Calculated properties

- tungsten tantalum carbide WTaC2 in R-3m: DFT-PBEsol ΔEf -0.28 eV/atom
- calcium zirconium hafnium oxide Ca2ZrHfO6 in R3m: MACE-MPA-0 (machine-learned potential) ΔEf -3.37 eV/atom
- lithium vanadium oxide Li5V2O6 in Cc: PBE+U ΔEf -2.33 eV/atom
- PbSi7C4Ge4 in P3m1: SevenNet-l3i5 (machine-learned potential) ΔEf 0.39 eV/atom
- magnesium zinc oxide MgZnO2 in Pmn21: WC ΔEf -2.07 eV/atom
- AlB3N2Sb2 in Cm: DFT-r2SCAN ΔEf 0.13 eV/atom
- Al5P4As in Imm2: PBE+D3(BJ) ΔEf -0.59 eV/atom
- GaAlBAs3 in C2221: DFT-PBE ΔEf -0.18 eV/atom